First-principles data

- In<sub>2</sub>C<sub>3</sub>N<sub>6</sub> [P6<sub>3</sub>/mcm]: DFT-HSE06 theoretical band gap 1.8 eV
- GaTeBr [Pnnm]: DFT-HSE06 theoretical band gap 2.9 eV
- AgYS<sub>4</sub> [P4/nbm]: rev-vdW-DF2 theoretical band gap 0.7 eV
- BiTa<sub>6</sub>O<sub>30</sub>As<sub>5</sub> [P2]: r2SCAN+rVV10 theoretical band gap 2.5 eV